orthorhombic Ba1 Si1 Sr1 (space group No. 62), yttrium-on-barium substitution (Y_Ba), 1 of 8 replaced by DFT-r2SCAN => total spin magnetic moment of the cell 0.926 μB, maximum atom-resolved spin moment 0.148 μB
monoclinic O5 Sr1 Ti1 V1 (space group No. 15), rubidium-on-strontium substitution (Rb_Sr), 1 of 4 replaced by DFT-r2SCAN => total spin magnetic moment of the cell 3 μB
triclinic Cu3 Nb2 O8 (space group No. 2), tantalum-on-copper substitution (Ta_Cu) (site 1 of 2), 1 of 6 replaced by DFT-r2SCAN (remark: not the ground state) => total spin magnetic moment of the cell 2 μB, maximum atom-resolved spin moment 0.615 μB
hexagonal Al1 Co1 S7 Y3 (space group No. 173), neutral antisite aluminum on the yttrium sublattice (Al_Y), 24 atoms per supercell by PBEsol+SOC => total spin magnetic moment of the cell 2.004 μB, maximum atom-resolved spin moment 1.156 μB, magnitude of the largest atomic orbital magnetic moment 0.080 μB
monoclinic Al1 B2 Bi1 O6 (space group No. 5), fluorine-on-oxygen substitution (F_O) (site 2 of 3), 1 of 24 replaced by DFT-PBEsol => total spin magnetic moment of the cell 1 μB, maximum atom-resolved spin moment 0.163 μB
tetragonal B2 Cu2 O6 Sr1 (space group No. 140), scandium-on-strontium substitution (Sc_Sr), 1 of 4 replaced by r2SCAN+D3(BJ) (remark: not the ground state) => total spin magnetic moment of the cell 7 μB, maximum atom-resolved spin moment 0.660 μB
tetragonal Ag2 Be1 S4 Si1 (space group No. 82), antimony-on-silicon substitution (Sb_Si), 1 of 5 replaced by r2SCAN+D3(BJ) => total spin magnetic moment of the cell 1 μB, maximum atom-resolved spin moment 0.129 μB
rhombohedral Hf1 Mg1 O6 Y2 (space group No. 146), neutral antisite magnesium on the hafnium sublattice (Mg_Hf), 40 atoms per supercell by r2SCAN+D3(BJ) => total spin magnetic moment of the cell 2 μB, maximum atom-resolved spin moment 0.247 μB
trigonal As3 In8 P4 Sb1 (space group No. 156), neutral missing phosphorus atom (v_P) (site 3 of 4), 48 atoms per supercell by N12 (remark: doubtful) => total spin magnetic moment of the cell 0.001 μB, maximum atom-resolved spin moment 0.000 μB
rhombohedral Li1 O6 Pb2 Sc1 (space group No. 146), indium-on-lead substitution (In_Pb) (site 1 of 2), 7.14% In doping by TASK => total spin magnetic moment of the cell 1 μB, maximum atom-resolved spin moment 0.148 μB
monoclinic K1 Li1 O2 Zn1 (space group No. 12), bismuth-on-zinc substitution (Bi_Zn), 1 of 6 replaced by DFT (LDA) => total spin magnetic moment of the cell 1 μB, maximum atom-resolved spin moment 0.429 μB
monoclinic In1 La1 Sr2 Te4 (space group No. 10), neutral missing tellurium atom (v_Te) (next to 1 In, 2 La and 3 Sr), 32 atoms per supercell by DFT-PBEsol (remark: doubtful: the moment doesn't fit the electron count, so bands are partly filled on this k-mesh) => total spin magnetic moment of the cell 0.806 μB, maximum atom-resolved spin moment 0.101 μB
post-perovskite MgGeO3, iridium-on-magnesium substitution (Ir_Mg), 1 of 6 replaced by TASK => total spin magnetic moment of the cell 1 μB, maximum atom-resolved spin moment 0.779 μB
monoclinic N6 Zn1 (space group No. 5), phosphorus-on-zinc substitution (P_Zn), 12.5% P doping by mBEEF => total spin magnetic moment of the cell 1 μB, maximum atom-resolved spin moment 0.333 μB
Rb2Co2NiS4 (space group Fmmm), neutral Ni vacancy, 36-atom cell by vdW-DF2 => total spin magnetic moment of the cell 10 μB, maximum atom-resolved spin moment 1.075 μB
SrMnBi2 (space group C2), neutral Bi vacancy (8-fold site), 32-atom cell by DFT-r2SCAN (remark: doubtful) => total spin magnetic moment of the cell 0.495 μB, maximum atom-resolved spin moment 4.102 μB